Simulation summary

Experimentally, Sc2O3 (Ia-3) has an electronic permittivity of 4 (from n squared).
Q: What does r2SCAN give for Sc₂O₃ (scandium(III) oxide) (#167)?
A: The clamped-ion permittivity ε∞ computed with the r2SCAN functional is 4.39.

Q: What does r2SCAN+rVV10 with HSE06 band edges give for the La₂Hf₂O₇(110)/ScNiSb(110) heterojunction?
A: The VBO (La₂Hf₂O₇ − ScNiSb) is -3.90 eV and the CBO (La₂Hf₂O₇ − ScNiSb) is 1.64 eV.